{"compound": "NaPr2IrO6", "space_group": "P21/c", "method": "r2SCAN", "largest phonon frequency in the Brillouin zone [1/cm]": 682, "mean phonon frequency [1/cm]": 317, "Debye temperature from the mean phonon frequency [K]": 608, "maximum phonon gap [1/cm]": 46, "ZPE [meV per atom]": 59.0, "c_V(298 K) [J/(g K)]": 0.337}
{"compound": "Y4GeO8", "space_group": "#62", "system": "at 300 K", "method": "r2SCAN", "median mean free path of heat carriers [nm]": 17, "median group velocity of heat-carrying phonons [km/s]": 2.7, "τ_median of heat-conducting phonons [ps]": 5.7}
{"compound": "Mo3B", "space_group": "#63", "method": "r2SCAN", "relative increase in electrical resistivity with temperature at 300 K [% per K]": 0.38, "electrical resistivity at 77 K [uOhm cm]": 6.4, "8 nm wire resistivity at 300 K along the best of three axes [uOhm cm]": 47, "current-weighted average electron MFP ⟨ℓ⟩ at 300 K [nm]": 2.6, "Drude lifetime τ_D at T = 300 K [fs]": 5.3, "electron thermal conductivity k_e at 300 K (WF law) [W/m-K]": 15}
{"compound": "Sr2LaCoMnO7", "space_group": "Cm", "method": "r2SCAN+U", "remark": "may be too low, without LO-TO splitting", "largest phonon frequency in the Brillouin zone [1/cm]": 671}
{"compound": "LiZnAsO4·H2O", "space_group": "Pna21", "method": "r2SCAN", "NN H–O separation [Å]": 0.97, "NN As–O separation [Å]": 1.68, "NN Li–O separation [Å]": 1.91, "NN Zn–O separation [Å]": 1.92}
{"compound": "K2ZnGe2O6", "space_group": "#20", "system": "positive charge carriers (holes)", "method": "r2SCAN+SOC", "thermoelectric power at 900 K and a carrier density of 1e+18 cm⁻³ [μV/K]": 825, "thermoelectric power at 900 K and a carrier density of 1e+19 cm⁻³ [μV/K]": 627, "thermoelectric power at 900 K and a carrier density of 1e+20 cm⁻³ [μV/K]": 429, "thermoelectric power at 900 K and a carrier density of 1e+21 cm⁻³ [μV/K]": 234}
{"compound": "rhombohedral perovskite LaCrO3", "method": "r2SCAN+U", "(s11 + s12) at T = 0 K [1/TPa]": 2.72, "elastic compliance constant s13 at T = 0 K [1/TPa]": -1.03, "elastic compliance constant s33 at T = 0 K [1/TPa]": 4.05}
{"compound": "AuGaO2", "space_group": "#166", "system": "at 300 K", "method": "r2SCAN", "lattice thermal conductivity κ_L in the a direction [W/m-K]": 20, "κ_L along b [W/m-K]": 20, "lattice thermal conductivity κ_l in the c direction [W/m-K]": 28}
{"compound": "Co2Ge", "space_group": "#62", "method": "r2SCAN", "root-mean-square displacement of Co along one axis at 0 K [Å]": 0.041, "root-mean-square displacement of Ge along one axis at 0 K [Å]": 0.038}
{"compound": "MgCN2", "space_group": "#166", "method": "r2SCAN", "maximum polar LO phonon wavenumber [1/cm]": 2284}
{"compound": "La2N2Te", "space_group": "#15", "method": "r2SCAN", "optical dielectric constant": 9.34, "lattice contribution to the static dielectric constant": 15.7, "refractive index n": 3.06, "birefringence": 0.155, "normal-incidence reflectivity from ε_∞": 0.257, "electronic polarizability volume [Å³ per formula unit]": 19.3}
{"compound": "full-Heusler Fe2TaAl", "system": "at 300 K", "method": "r2SCAN", "median mean free path of heat carriers [nm]": 210, "median group velocity of heat-carrying phonons [km/s]": 3.7, "τ_median of heat-conducting phonons [ps]": 61}
{"compound": "fluorite-type PtAl2", "space_group": "#225", "method": "r2SCAN", "superconducting T_c for a Coulomb pseudopotential of 0.10 [K]": 0.92, "superconducting T_c for a Coulomb pseudopotential of 0.16 [K]": 0.17}
{"compound": "C4H14F2N2O10P2U2", "space_group": "P-1", "method": "r2SCAN+rVV10", "largest phonon frequency in the Brillouin zone [1/cm]": 3300, "highest Γ-point LO phonon wavenumber [1/cm]": 3299, "mean phonon frequency [1/cm]": 983, "Debye temperature from the mean phonon frequency [K]": 1886, "maximum phonon gap [1/cm]": 826, "ZPE [meV per atom]": 182.8}
{"compound": "AgAlSeS", "space_group": "Cc", "method": "r2SCAN", "remark": "signs depend on the cell's orientation", "Pockels coefficient r51 [pm/V]": 1.93, "Pockels coefficient r42 [pm/V]": -1.91, "Pockels coefficient r13 [pm/V]": 1.85, "Pockels coefficient r23 [pm/V]": -1.72, "Pockels coefficient r53 [pm/V]": 0.43, "Pockels coefficient r31 [pm/V]": 0.32}
{"compound": "Rb2ZnCl4", "space_group": "#62", "method": "r2SCAN+rVV10", "remark": "without LO-TO splitting", "highest phonon wavenumber at q = 0 (without LO–TO splitting) [1/cm]": 320}
{"compound": "AgMn2InSe4", "space_group": "#121", "system": "at 300 K", "method": "r2SCAN+rVV10", "frequency at which the normalised accumulated lattice thermal conductivity for 100 nm crystallites reaches 50% [1/cm]": 43, "frequency at which the normalised accumulated lattice thermal conductivity for 100 nm crystallites reaches 90% [1/cm]": 107}
{"compound": "ReTe2", "space_group": "#2", "system": "negative charge carriers (e⁻)", "method": "r2SCAN+SOC", "remark": "The undoped crystal's own electrons and holes change the coefficient by 10 μV/K or more up to 10¹⁹ per cm³ at 600 K and up to 10²⁰ at 900 K, and the second set's often at heavier doping and lower temperature too. Those values, of which some even have their sign reversed, hang on the gap, and on giving electrons and holes the same relaxation time. r2SCAN usually makes a gap too narrow. HSE06 gives these bands a gap of 0.81 eV", "thermoelectric power at 600 K and a carrier density of 1e+18 cm⁻³ [μV/K]": -11, "thermoelectric power at 600 K and a carrier density of 1e+19 cm⁻³ [μV/K]": -425, "thermoelectric power at 600 K and a carrier density of 1e+20 cm⁻³ [μV/K]": -286, "thermoelectric power at 600 K and a carrier density of 1e+21 cm⁻³ [μV/K]": -108}
{"compound": "alpha-Y2Si2O7", "space_group": "#2", "system": "negative charge carriers (e⁻)", "method": "HSE06+SOC", "peak τ-scaled power factor σS²/τ at 300 K [×10¹⁰ W/(m K² s)]": 3.1, "peak τ-scaled power factor σS²/τ at 600 K [×10¹⁰ W/(m K² s)]": 7.1, "peak τ-scaled power factor σS²/τ at 900 K [×10¹⁰ W/(m K² s)]": 9.5}
{"compound": "Ca2BiVO6", "space_group": "#36", "method": "r2SCAN", "mean onsite force constant of the calcium atoms [N/m]": 122, "mean onsite force constant of the bismuth atoms [N/m]": 246, "mean onsite force constant of the vanadium atoms [N/m]": 811, "mean onsite force constant of the oxygen atoms [N/m]": 203}
{"compound": "AlVMoO6", "space_group": "#102", "system": "at 600 K", "method": "r2SCAN+U", "lattice thermal conductivity κ_L in the a direction [W/m-K]": 3.8, "κ_L along b [W/m-K]": 3.8, "lattice thermal conductivity κ_l in the c direction [W/m-K]": 3.9}
{"compound": "TeS", "space_group": "#1", "method": "r2SCAN", "NLO coefficient d_powder [pm/V]": 150, "largest nonlinear optical coefficient d with fundamental and second harmonic polarised in the same direction [pm/V]": 281, "nonlinear optical Miller delta δ_M [pm/V]": 0.119}
{"compound": "SrLaMnSbO6", "space_group": "#7", "method": "r2SCAN+U and HSE06", "remark": "signs depend on the cell's orientation", "d11 coefficient [pC/N]": -1.5, "d12 coefficient [pC/N]": 0.3, "d13 coefficient [pC/N]": 0.6, "d15 coefficient [pC/N]": 0.7, "d24 coefficient [pC/N]": -1.1, "d26 coefficient [pC/N]": -1.2}
{"compound": "Li2B2O4(OH)4", "space_group": "P21/c", "method": "r2SCAN+rVV10", "remark": "without LO-TO splitting", "highest phonon wavenumber at q = 0 (without LO–TO splitting) [1/cm]": 3588}
{"compound": "Ba2SnTe2S2", "space_group": "#11", "method": "HSE06+SOC", "undoped Seebeck coefficient at 600 K [μV/K]": -315, "undoped Seebeck coefficient at 900 K [μV/K]": -296}
{"compound": "SrPtIrO6", "space_group": "#149", "method": "r2SCAN", "total magnetic moment per atom [Bohr magnetons per atom]": 0.00}
{"compound": "TiMnCoSi", "space_group": "#216", "method": "r2SCAN", "remark": "signs depend on the cell's orientation", "piezo constant e14 [C m⁻²]": -0.70}
{"compound": "Y3CuGeSe7", "space_group": "#173", "method": "r2SCAN+SOC", "undoped Seebeck coefficient at 900 K [μV/K]": -449}
{"compound": "La2Ti2O7", "space_group": "P21", "method": "r2SCAN", "remark": "signs depend on the cell's orientation", "d34 coefficient [pC/N]": -3.9, "d36 coefficient [pC/N]": -0.6}
{"compound": "PrTm3S6", "space_group": "#11", "method": "r2SCAN", "remark": "4f levels left out", "energy above the hull (EAH) [meV per atom]": 0.0, "mass density [g/cm³]": 6.06}
{"compound": "Ge2SbO6", "space_group": "C2/c", "method": "r2SCAN", "remark": "has imaginary modes; without LO-TO splitting", "highest phonon wavenumber at q = 0 (without LO–TO splitting) [1/cm]": 935}
{"compound": "brownmillerite Sr2ScGaO5", "system": "positive charge carriers (holes)", "method": "r2SCAN+SOC", "peak τ-scaled power factor σS²/τ at 300 K [×10¹⁰ W/(m K² s)]": 9.5, "peak τ-scaled power factor σS²/τ at 600 K [×10¹⁰ W/(m K² s)]": 25, "peak τ-scaled power factor σS²/τ at 900 K [×10¹⁰ W/(m K² s)]": 38}